DFT results

| compound | space group | functional | result |
|---|---|---|---|
| C6H4Cl2N2NiS | Pmma, orthorhombic | r2SCAN+rVV10 | elastic constant (C11) 72.5 GPa; elastic constant (C12) 11.3 GPa; elastic constant (C13) 17.3 GPa; elastic constant (C22) 53.9 GPa; elastic constant (C23) 9.0 GPa; elastic constant (C33) 31.6 GPa |
| In1 Ir1 Y3 | Fmmm, orthorhombic | DFT-r2SCAN | plasma frequency 2.28 eV; rms Fermi velocity 2.73 ×10⁵ m/s; resistivity times mean free path 28.2 ×10⁻¹⁶ Ω m²; lowest plasma frequency 2.02 eV; highest plasma frequency 2.54 eV; resistivity times mean free path along best axis 23.0 ×10⁻¹⁶ Ω m² |
| Cu2 Ga2 La1 Sc1 | P-3m1, trigonal | DFT-r2SCAN | energy of formation -0.56 eV per atom |
| Au1 O4 Pt1 Rb2 | Amm2, orthorhombic | DFT-r2SCAN | electron mass (along b) 17 m_e |
| Ga2 In1 Ir2 Ni1 Zr3 | Amm2, orthorhombic | DFT-r2SCAN | bulk modulus 161 GPa |
| BiZnInF6 | P312 | DFT-r2SCAN | theoretical band gap 3.68 eV |
| Fe1 Mg2 O6 Sb1 | P21/m, monoclinic | r2SCAN+U | volume 10.3 Å³ per atom |
| In2 Pd3 Pt3 | Pmmm, orthorhombic | DFT-r2SCAN | elastic constant (C44) 65.9 GPa; elastic constant (C55) 73.7 GPa; elastic constant (C66) 85.4 GPa |
| BaRhGe3 | I4mm | DFT-r2SCAN | unscreened plasma energy of free electrons 3.98 eV; least unscreened plasma energy over polarisations 3.84 eV; plasmonic quality −ε1/ε2 at 633 nm 0.46; sunlight absorbed by an opaque piece 40 %; daylight through a 10 nm film 40 %; mean interband ε2 from 800 to 2500 nm 47 |
| C6H6NO6PZn | P21/m, monoclinic | r2SCAN+rVV10 | hole mass (along b) 0.73 m_e; hole mass (at 3° from [101]) 5.9 m_e; hole mass (at 4° from [10−1]) 32 m_e |
| Bi3 Pd12 Zr1 | P4/mmm, tetragonal | DFT-r2SCAN | permittivity at 633 nm (ε1) -0.90; permittivity at 633 nm (ε2) 34 |
| Cl1 Sc1 | R-3m, rhombohedral | DFT-r2SCAN | mean field temperature 571 K; Curie Weiss temperature 571 K; magnon bandwidth 642 meV |
| Cl8 Co2 Sn1 Tl1 | R-3, rhombohedral | r2SCAN+U+rVV10 | mean Bader charge (Tl) 0.82 e; mean Bader charge (Co) 1.21 e; mean Bader charge (Sn) 1.71 e; mean Bader charge (Cl) -0.62 e |
| NaTmMgCl6 | P-31c | r2SCAN+rVV10 | nearest neighbours (Mg–Cl) 2.50 Å; nearest neighbours (Tm–Cl) 2.59 Å; nearest neighbours (Na–Cl) 2.80 Å |
| Pa1 Se5 Tl5 | C2/m, monoclinic | r2SCAN+rVV10 | energy of formation -0.76 eV per atom |
| MgIrCuSn | F-43m | DFT-r2SCAN | electrons per atom (filled shells, Ir 5d) 8.5; band centre from the Fermi level (filled shells, Ir 5d) -2.70 eV; electrons per atom (filled shells, Cu 3d) 9.8; band centre from the Fermi level (filled shells, Cu 3d) -3.49 eV; electrons per atom (filled shells, Sn 5s) 1.4; band centre from the Fermi level (filled shells, Sn 5s) -8.85 eV |